Computed values

optB88-vdW//rev-vdW-DF2 predicts that Al(CH3)3 on the Rh(111) surface at a hexafluoroacetylacetonate precoverage of 1.3 nm⁻² (1.57 nm² cell, hfac: hexafluoroacetylacetonate) (remark: the same calculation in rev-vdW-DF2 missed its lab check on clean surfaces; an adsorbed state may be short-lived; the clean surface's cell may differ in width) has a change in adsorption energy relative to the clean surface (positive = weaker binding) of -0.22 eV. r2SCAN+rVV10//rev-vdW-DF2 predicts that Mo(N(CH3)2)4 coadsorbed with 14.3 Al per nm² on Mo(110) (supercell area of 1.75 nm²) (remark: the same calculation in rev-vdW-DF2 missed its lab check on clean surfaces; an adsorbed state may be short-lived; it binds differently on the clean surface) has a change in adsorption energy relative to the clean surface (positive = weaker binding) of 3.31 eV. rev-vdW-DF2 predicts that RuF5 on Ru(0001) with 9.8 preadsorbed O atoms per nm² (supercell area of 1.02 nm²) (remark: this method missed its lab check on clean surfaces; it binds differently on the clean surface) has a change in adsorption energy relative to the clean surface (positive = weaker binding) of 2.30 eV. RPBE//rev-vdW-DF2 predicts that SiH3SiH2/Si-terminated CoSi2(111) with an Cl precoverage of 9.0 nm⁻² (supercell area of 1.12 nm²) (remark: the same calculation in rev-vdW-DF2 missed its lab check on clean surfaces; the layer rearranges into a higher form than its reference, and a lower one may exist; an adsorbed state may be short-lived; a bond is so stretched that an adsorbate may be little more than its pieces; may include a further rebuilding of the surface; the clean surface was searched harder than the layer) has a change in adsorption energy relative to the clean surface (positive = weaker binding) of 2.91 eV. r2SCAN+rVV10//rev-vdW-DF2 gives HCOOH on the Ir(111) surface at a hexafluoroacetylacetonate precoverage of 1.9 nm⁻² (1.61 nm² cell, hfac: hexafluoroacetylacetonate) (remark: the same calculation in rev-vdW-DF2 missed its lab check on clean surfaces; the clean surface's cell may differ in width) a change in adsorption energy relative to the clean surface (positive = weaker binding) of -0.05 eV. rev-vdW-DF2 predicts that Cu(P(CH3)3)Cp adsorbed on Al-terminated θ-CuAl2(001) precovered with 3.3 (Cp) per nm² (1.83 nm² cell) (remark: this method missed its lab check on clean surfaces; the search may have missed a lower arrangement of the layer; it binds differently on the clean surface) has a change in adsorption energy relative to the clean surface (positive = weaker binding) of 1.06 eV. r2SCAN+rVV10//rev-vdW-DF2 predicts that atomic H adsorbed on Al-terminated RuAl(100) precovered with 7.4 Al per nm² (1.07 nm² cell) (remark: the same calculation in rev-vdW-DF2 missed its lab check on clean surfaces; the clean surface was searched harder than the layer) has a change in adsorption energy relative to the clean surface (positive = weaker binding) of 0.11 eV. optB88-vdW//rev-vdW-DF2 predicts that SiH3Cl/Si-terminated TaSi2(10-12) with an F precoverage of 15.7 nm⁻² (supercell area of 1.53 nm²) (remark: the same calculation in rev-vdW-DF2 missed its lab check on clean surfaces; the surface itself rearranges; the layer rearranges into a lower form than its reference; an adsorbed state may be short-lived; it may split as it lands; the layer has a lower arrangement that the search missed; the search may have missed a lower arrangement of the layer; may include a further rebuilding of the surface; it binds differently on the clean surface) has a change in adsorption energy relative to the clean surface (positive = weaker binding) of 0.30 eV. RPBE//rev-vdW-DF2 predicts that Al(CH3)3_ad on the Al3Sc(111) facet terminated by both Al and Sc and already bearing I adatoms at an areal density of 5.2 nm⁻² (supercell area of 1.16 nm²) (remark: the same calculation in rev-vdW-DF2 missed its lab check on clean surfaces; it binds differently on the clean surface) has a change in adsorption energy relative to the clean surface (positive = weaker binding) of 0.62 eV. optB88-vdW//rev-vdW-DF2 gives MoF5/Si-terminated Mo3Si(110) with an Cl precoverage of 7.4 nm⁻² (supercell area of 1.35 nm²) (remark: the same calculation in rev-vdW-DF2 missed its lab check on clean surfaces; the layer rearranges into a higher form than its reference, and a lower one may exist; it may split as it lands; an adsorbed state may be short-lived) a change in adsorption energy relative to the clean surface (positive = weaker binding) of 1.76 eV. optB88-vdW//rev-vdW-DF2 gives Ti(N(CH3)2)3Cp adsorbed on Si-terminated C54-TiSi2(111) precovered with 2.8 (Cp) per nm² (supercell area of 1.82 nm²) (remark: the same calculation in rev-vdW-DF2 missed its lab check on clean surfaces; it binds differently on the clean surface) a change in adsorption energy relative to the clean surface (positive = weaker binding) of 0.42 eV. RPBE//rev-vdW-DF2 gives CH3 coadsorbed with a pre-existing Cp adlayer (3.7 per nm²) on Al/Ni-terminated NiAl(110) (supercell area of 1.64 nm²) (remark: the same calculation in rev-vdW-DF2 missed its lab check on clean surfaces; the clean surface's cell may differ in width) a change in adsorption energy relative to the clean surface (positive = weaker binding) of 0.11 eV. rev-vdW-DF2 gives SiH3Cl/RhSi(011) (MnP-type, b < a < c setting, Si-terminated) with 8.8 Cl/nm² preadsorbed (supercell area of 1.58 nm²) (remark: this method missed its lab check on clean surfaces; an adsorbed state may be short-lived; it binds differently on the clean surface) a change in adsorption energy relative to the clean surface (positive = weaker binding) of 0.34 eV. RPBE//rev-vdW-DF2 gives SiH2I2 adsorbed on Si-terminated PtSi(011) (axes b < a < c) precovered with 3.8 CH3 per nm² (supercell area of 1.58 nm²) (remark: the same calculation in rev-vdW-DF2 missed its lab check on clean surfaces; it binds differently on the clean surface) a change in adsorption energy relative to the clean surface (positive = weaker binding) of 0.06 eV. RPBE//rev-vdW-DF2 predicts that SiH3N(CH3)2 on Si-terminated tetragonal WSi2(112) with 6.4 preadsorbed Br atoms per nm² (supercell area of 1.24 nm²) (remark: the same calculation in rev-vdW-DF2 missed its lab check on clean surfaces; the surface itself rearranges; the layer has a lower arrangement that the search missed; it binds differently on the clean surface) has a change in adsorption energy relative to the clean surface (positive = weaker binding) of 0.62 eV. optB88-vdW//rev-vdW-DF2 predicts that SiH3Cl adsorbed on Ni/Si-terminated NiSi(111) precovered with 7.8 Ni per nm² (1.16 nm² cell) (remark: the same calculation in rev-vdW-DF2 missed its lab check on clean surfaces; an adsorbed state may be short-lived; it may split as it lands; it binds differently on the clean surface) has a change in adsorption energy relative to the clean surface (positive = weaker binding) of -0.92 eV. r2SCAN+rVV10//rev-vdW-DF2 gives Si3H8 adsorbed on Si-terminated NbSi2(10-12) precovered with 9.1 Cl per nm² (1.53 nm² cell) (remark: the same calculation in rev-vdW-DF2 missed its lab check on clean surfaces; the surface itself rearranges; an adsorbed state may be short-lived; it may split as it lands; the layer has a lower arrangement that the search missed; the search may have missed a lower arrangement of the layer; may include a further rebuilding of the surface; it binds differently on the clean surface) a change in adsorption energy relative to the clean surface (positive = weaker binding) of 1.11 eV. optB88-vdW//rev-vdW-DF2 predicts that Si3H8 on Ni-terminated δ-Ni2Si(100) (b < a < c setting) with 5.7 Cl nm⁻² preadsorbed (supercell area of 1.05 nm²) (remark: the same calculation in rev-vdW-DF2 missed its lab check on clean surfaces; an adsorbed state may be short-lived; it may split as it lands; an adsorbate has partly split) has a change in adsorption energy relative to the clean surface (positive = weaker binding) of 1.74 eV. r2SCAN+rVV10//rev-vdW-DF2 gives SiH2I2 adsorbate on the Co/Si-terminated CoSi(100) surface carrying 1.9 C2H5C5H4 per nm² (supercell area of 1.56 nm²) (remark: the same calculation in rev-vdW-DF2 missed its lab check on clean surfaces; it may split as it lands; an adsorbate has partly split; an adsorbed state may be short-lived; the slab's lower magnetic state isn't used; the clean surface's cell may differ in width) a change in adsorption energy relative to the clean surface (positive = weaker binding) of 0.18 eV. rev-vdW-DF2 predicts that AlCl3/I-covered γ-TiAl(110) (Al-terminated, 6.6 I/nm²) (supercell area of 1.37 nm²) (remark: this method missed its lab check on clean surfaces; the surface itself rearranges; may include a further rebuilding of the surface; it binds differently on the clean surface) has a change in adsorption energy relative to the clean surface (positive = weaker binding) of 1.20 eV. optB88-vdW//rev-vdW-DF2 gives adsorbed SiH3SiH2 on the mixed Ru/Si-terminated (110) surface of CsCl-type RuSi with a precoverage of 14.4 Si atoms per nm² (supercell area of 0.97 nm²) (remark: the same calculation in rev-vdW-DF2 missed its lab check on clean surfaces; the surface itself rearranges; a bond is so stretched that an adsorbate may be little more than its pieces; an adsorbed state may be short-lived; the clean surface was searched harder than the layer) a change in adsorption energy relative to the clean surface (positive = weaker binding) of 1.51 eV. RPBE//rev-vdW-DF2 gives Al(CH3)2Cl/Al-terminated Al3Ti(110) with an Cl precoverage of 10.0 nm⁻² (supercell area of 1.4 nm²) (remark: the same calculation in rev-vdW-DF2 missed its lab check on clean surfaces; the surface itself rearranges; the layer rearranges into a lower form than its reference; an adsorbed state may be short-lived; an adsorbate has partly split; may include a further rebuilding of the surface) a change in adsorption energy relative to the clean surface (positive = weaker binding) of 4.84 eV. RPBE//rev-vdW-DF2 predicts that H2 adsorbed on Al/Rh-terminated RhAl(110) precovered with 6.9 Cl per nm² (1.01 nm² cell) (remark: the same calculation in rev-vdW-DF2 missed its lab check on clean surfaces; it may split as it lands) has a change in adsorption energy relative to the clean surface (positive = weaker binding) of 0.16 eV. optB88-vdW//rev-vdW-DF2 predicts that IrF6 on Al/Ir-terminated IrAl(110) in the presence of preadsorbed CH3 (6.8 × 10¹⁴ cm⁻²) (supercell area of 1.02 nm²) (remark: the same calculation in rev-vdW-DF2 missed its lab check on clean surfaces; an adsorbed state may be short-lived; the surface itself rearranges; it may split as it lands) has a change in adsorption energy relative to the clean surface (positive = weaker binding) of 0.57 eV.